Calculated properties

amorphous HfO2 with 6.7 F per nm², reaction Hf(NMe2)3* + F* + HNMe2(g) → Hf(NMe2)4* + HF(g) at a top Hf atom (originally bonded to 5 F and 1 O), 1.19 nm² cell
functional: ωB97M-V//r²SCAN+rVV10
remark: not checked against measurements; a state may be metastable; one patch of a glass that a learned potential made; the surface is metastable, as it has a lower form
ΔE_uptake of the ligand: 2.35 eV

clean amorphous Al2O3 surface, reaction Al* + CH3COOH(g) → Al(CH3COO)* + H* (on O) at a top Al atom (originally bonded to 3 O), 1.11 nm^2 surface supercell
functional: RPBE//r²SCAN+rVV10
remark: not checked against measurements; one patch of a glass that a learned potential made
ΔE_uptake of the ligand: -1.78 eV

α-AlF3(01-12) with one added AlF3 unit, reaction AlCl2* + F* + SiCl4(g) → AlCl3* + SiFCl3(g) at the added Al atom (originally bonded to 5 F), 1.92 nm² cell
functional: ωB97M-V//r²SCAN+rVV10
remark: not checked against measurements; a state may be metastable
ΔE_uptake of the ligand: -0.04 eV